Simulation summary

Within PET-MAD-S 1.6 (machine-learned potential), Si substituting for Ge in Zr4AuGe [P4/mcc] (1 in 4) is found to have a substitution energy of -0.13 eV.
The (100) surface of HfGaAl [P4/nmm] (9.6 Å film) was studied in PET-MAD-S 1.6 (machine-learned potential), where its surface energy equals 1.76 J/m2.
Cd₅SSe₄ [I-4m2, tetragonal] was studied in r2SCAN+rVV10, where its electron effective mass equals 0.10 m_e.
intermetallic Hf₅NbRu₄ [P4/mmm, tetragonal] was studied in PET-OMAD-S (machine-learned potential) (remark: without LO-TO splitting), where its highest zone-center phonon equals 217 cm-1.